First-principles data

Ba₂NiZn in P6₃/mmc, #194; r2SCAN+rVV10; shear modulus: 5 GPa; Young's modulus: 15 GPa
Fe₆Ga₂Al in C2/m, #12; r2SCAN meta-GGA; shear modulus: 57 GPa; Young's modulus: 153 GPa
Ca₃Co₂O₇ in Cmc2₁, #36; r2SCAN meta-GGA; shear modulus: 70 GPa; Young's modulus: 184 GPa
Ti₃Tc₂Al in Fd3̄m, #227; r2SCAN meta-GGA; shear modulus: 17 GPa; Young's modulus: 50 GPa
calcite-type AlBO₃; r2SCAN meta-GGA; shear modulus: 153 GPa; Young's modulus: 375 GPa
Y₃Ir in Pnma, #62; r2SCAN meta-GGA; shear modulus: 20 GPa; Young's modulus: 55 GPa
Nd₂Fe₁₅Co₂ in R3̄m, #166; r2SCAN meta-GGA; shear modulus: 58 GPa; Young's modulus: 152 GPa
Cr7Re6 in R-3m; DFT (PBEsol); shear modulus: 136 GPa; Young's modulus: 359 GPa